[r²SCAN+rVV10 with HSE06 band edges] monolayer WS₂ stacked on monolayer SnSb₂Te₄: conduction band offset of WS₂ with respect to SnSb₂Te₄ = 0.650 eV
[r²SCAN+rVV10 with HSE06 band edges] monolayer SnSe₂ stacked on monolayer HfNBr: conduction band offset of SnSe₂ with respect to HfNBr = -1.036 eV
[r²SCAN+rVV10 with HSE06 band edges] MoSe2 on TeO2: conduction band offset of MoSe₂ with respect to TeO₂ = -0.840 eV
[r²SCAN+rVV10 with HSE06 band edges] monolayer HfS₂ stacked on monolayer TeO₂: conduction band offset of HfS₂ with respect to TeO₂ = -1.935 eV